Simulation summary

formula	symmetry	functional	result
tetragonal Hf3ZrPt2	P4mm, #99	r2SCAN	intensity reflection coefficient at 450 nm 54 %; intensity reflection coefficient at 550 nm 60 %; intensity reflection coefficient at 633 nm 59 %; intensity reflection coefficient at 650 nm 58 %
rhombohedral CaCrAs2	R-3m, #166	HSE06	theoretical band gap Eg 0.00 eV
tetragonal CaSc2Pd2	P4/mbm, #127	r2SCAN	EFG Vzz (Ca) 5.04 ×10²¹ V/m²; EFG asymmetry parameter η at the Ca site 0.00; magnitude of the Ca quadrupole coupling constant 4.98 MHz; highest-frequency Ca NQR line 1.07 MHz; EFG Vzz (Sc) 2.66 ×10²¹ V/m²; EFG asymmetry parameter η at the Sc site 0.08
VCu2Au3	P4/mmm	r2SCAN	average atomic basin volume of vanadium from Bader analysis 11.0 Å³; average atomic basin volume of copper from Bader analysis 11.0 Å³; average atomic basin volume of gold from Bader analysis 19.1 Å³
orthorhombic Ba3Pd3In8	Immm, #71	r2SCAN	Re(ε) at 633 nm -2.6; absorptive part ε2 of the complex permittivity for 633 nm light 20
monoclinic MnSbO2At	P2_1/m, #11	r²SCAN+rVV10	ΔHf -1.28 eV/atom
orthorhombic LaMnInSe3	Cmcm, #63	r²SCAN+rVV10	E_above_hull 118 meV/atom; cohesive energy per atom 4.36 eV/atom; ρ 5.23 g/cm^3
tetragonal La2SiTe	P4/mmm, #123	r²SCAN+rVV10	density of states at the Fermi level with spin-orbit coupling 0.28 per eV per atom
monoclinic CoNi2Sn4	C2/m, #12	r2SCAN	EFG Vzz (Co) -1.80 ×10²¹ V/m²; EFG asymmetry parameter η at the Co site 0.42; magnitude of the Co quadrupole coupling constant 18.3 MHz; highest-frequency Co NQR line 3.84 MHz; EFG Vzz (Ni) 2.81 ×10²¹ V/m²; EFG asymmetry parameter η at the Ni site 0.06
monoclinic Ag4SbTe4	C2/m, #12	r²SCAN+rVV10	absorption cross section per unit volume of a small sphere in water from 400 to 700 nm 11 μm²/μm³; absorption cross section per unit volume of a small sphere in water from 700 to 1350 nm 5.1 μm²/μm³
hexagonal Ti6BSe2	P-62m, #189	r2SCAN	intensity reflection coefficient at 450 nm 48 %; intensity reflection coefficient at 550 nm 58 %; intensity reflection coefficient at 633 nm 58 %; intensity reflection coefficient at 650 nm 58 %
monoclinic Ni5RhSe12	C2/m, #12	r²SCAN+rVV10	ΔHf -0.36 eV/atom